First-principles data

the barium zirconium oxide Ba2Zr3O8 (C2/m) was studied in r2SCAN meta-GGA, where its ΔEf equals -3.54 eV atom⁻¹.
Within r²SCAN+rVV10, SrHf2O4F2 (Pbcn) is found to have a theoretical density of 7.33 g/cm^3, an E_compound − E_competing phases of 91 meV/atom and an E_coh per atom of 7.08 eV atom⁻¹.
the lead iron oxide PbFeO3 (Pnma) was studied in r²SCAN+U, where its ΔEf equals -1.34 eV atom⁻¹.
Within DFT (PBE), the hafnium gold nitride Hf3AuN (R-3c) is found to have a cell volume per atom of 17.1 Å³ per atom.
the vanadium molybdenum boride VMoB2 (Amm2) was studied in r2SCAN meta-GGA, where its cell volume per atom equals 9.7 Å³ per atom.
Li2MnGe (F-43m) was studied in r2SCAN meta-GGA, where its ΔEf equals -0.33 eV atom⁻¹.
Within DFT (PBE), the strontium manganese tungsten oxide Sr2MnWO6 (P21/c) is found to have a computed minimum vertical gap between the valence and conduction bands of 0.93 eV.
Within DFT (PBE), thiospinel LiTi2S4 is found to have a bulk modulus B0 of 63 GPa.
Within r²SCAN+U, MnCrWO6 (P42nm) is found to have a largest site-resolved magnetic moment of 3.34 μB, a magnetization of 0.12 T and a ferromagnetic stabilization energy relative to the lowest competing magnetic order of -10.4 meV per magnetic atom.
Within r2SCAN meta-GGA, the lead copper oxide PbCuO3 (Cc) is found to have a ΔEf of -0.83 eV atom⁻¹.
the manganese zirconium bromide MnZrBr6 (R3) was studied in r²SCAN+U+rVV10, where its ΔEf equals -1.47 eV atom⁻¹.
the lithium cobalt chromium oxide Li2CoCrO4 (R-3m) was studied in r²SCAN+U, where its ΔEf equals -2.05 eV atom⁻¹.
RbPuO3 (I4/mcm) was studied in r2SCAN meta-GGA, where its cell volume per atom equals 16.3 Å³ per atom.
Within r2SCAN meta-GGA, ThMn2GaGe (P4/nmm) is found to have a ΔEf of -0.52 eV atom⁻¹.
the lithium bismuth sulfide LiBiS2 (R-3m) was studied in r²SCAN+D4, where its cell volume per atom equals 21.2 Å³ per atom.
Within r2SCAN meta-GGA, Lu3SbF12 (Pm) is found to have a ΔEf of -3.88 eV atom⁻¹.